{"formula": "gas-phase dissociative electron attachment e⁻ + YCl3(SMe2) → YCl3⁻ + Me2S", "xc": "ωB97M-V//ωB97X-D3(BJ)", "remark": "not checked against measurements", "0 K thermochemical threshold energy [eV]": -0.19}
{"formula": "SiHI/NbSi2(10-12) (Si-terminated)", "xc": "RPBE//rev-vdW-DF2", "remark": "the same calculation in rev-vdW-DF2 missed its lab check", "ΔE_form with SiH4, HI and H2 gases as the energy reference [eV]": -1.08}